Computed values

Compound, Space group, System, Functional, Remark, Result
Ag2GeMgSe4, "Ama2, #40", -, MACE-MPA-0 (machine-learned potential), -, highest Γ-point phonon frequency of the simulation cell 283.0 cm⁻¹; relative energy E_rel (reference: I-42m ordering) 90.00 meV per atom
Zr2Re2STe7, P3m1, -, DFT-PBEsol, doubtful: it includes the strain energy of another functional's geometry, ΔH_f -0.31 eV atom⁻¹
GeMoSi2Ti4, "Cmmm, #65", -, HISS, -, electronic density of states near the Fermi level (within about 0.4 eV) 0.512 states/eV per atom
Mg2Pb2Se5Sn, "I4/mmm, #139", at 8 gigapascals, DFT-HSE06, -, computed lowest direct bandgap 0.187 eV
Y2Pd2O5, P42/m, on the lattice of Y2Co2O5, DFT-r2SCAN, -, C33 431.2 GPa; C44 57.49 GPa; Poisson's ratio (Hill) 0.354; longitudinal sound velocity v_l (polycrystalline) 6.626 km/s; transverse elastic wave velocity in the polycrystal 3.147 km/s; θ_D^el 467.5 K
Ru2CuAl6, C2/m, -, DFT (LDA), -, electronic density of states near the Fermi level (within about 0.2 eV) 0.209 states/eV per atom
GaNb6Sn, "Pm-3, #200", -, PBEsol+DMFT, -, highest long-lived on-site d-electron moment in the paramagnetic (PM) phase 0.178 μB; maximum instantaneous local moment of a d shell 1.741 μB; quasiparticle mass enhancement 1.137
CSe4Y5, "I4/m, #87", -, DFT-r2SCAN, -, compression modulus 82 GPa
MgAl2Se2Te2, C2, -, TASK, -, computed band gap E_g 3.48 eV
Ag3FO4S, "P-43m, #215", "(001) biaxial strain, ε = -1.2%", SevenNet-0 (machine-learned potential), -, E(ε) − E(0) 0.056 meV per atom; average of the two in-plane principal stresses (tension taken as positive) -0.079 GPa
Ba3Se4Zn, "R-3c, #167", uniaxial strain ∥ [0001]: +1.6%, GW (G0W0@HSE06), -, computed lowest direct bandgap 3.155 eV; median energy of optical excitations 6.935 eV
Nb6Ti2Zr, "C2/m, #12", -, DFT-HSE06, -, ΔH_f 0.07 eV atom⁻¹
MgZn2Se2Te, P3m1, -, DFT-HSE06, -, electron effective mass m* 0.15 m_0
S2Se4Ti2W, "P3m1, #156", "(0001) biaxial strain, ε = -3%", GFN1-xTB (tight binding), doubtful: it relaxed to a cell whose proportions differ from the given one's by over 8%, computed band gap E_g 0.00 eV
Ag2CuGa2, "I4mm, #107", -, r2SCAN+rVV10, -, ΔH_f 0.03 eV atom⁻¹
Mo2Se8Zr, "P-3m1, #164", -, PET-OMat-S+D3(BJ) (machine-learned potential), -, V/N 27.3 Å³ per atom